[GGA-PBEsol] cubic Ru (ruthenium metal) (Fm3̄m), under uniaxial compression along [110], all other stress components relaxed (remark: past the first instability in r2SCAN): compressive Cauchy stress at a compressive strain of 8% = 58.9 GPa, compressive Cauchy stress at a compressive strain of 10% = 78.3 GPa, compressive Cauchy stress at a compressive strain of 12% = 98.7 GPa, compressive Cauchy stress at a compressive strain of 14% = 119.0 GPa, compressive Cauchy stress at a compressive strain of 15% = 122.5 GPa, compressive Cauchy stress at a compressive strain of 15.5% = 123.1 GPa
[GGA-PBEsol] tetragonal TaAl₃ (tantalum trialuminide) (I4/mmm), D0₂₂, [100] uniaxial compression, all other stress components zero: compressive Cauchy stress at a compressive strain of 11% = 19.5 GPa, compressive Cauchy stress at a compressive strain of 12% = 19.1 GPa, compressive Cauchy stress at a compressive strain of 14% = 12.0 GPa
[RPBE] cubic SiC (carborundum) (F4̄3m), under uniaxial compression along [110], all other stress components relaxed: compressive Cauchy stress at a compressive strain of 12% = 73.0 GPa
[GGA-PBEsol] cubic Al₃Sc (scandium trialuminide) (Pm3̄m), L1₂ structure, uniaxial-stress compression along [111]: compressive Cauchy stress at a compressive strain of 0.8% = 1.56 GPa, compressive Cauchy stress at a compressive strain of 2% = 3.99 GPa, compressive Cauchy stress at a compressive strain of 4% = 8.23 GPa, compressive Cauchy stress at a compressive strain of 6% = 12.8 GPa, compressive Cauchy stress at a compressive strain of 8% = 17.8 GPa, compressive Cauchy stress at a compressive strain of 10% = 23.4 GPa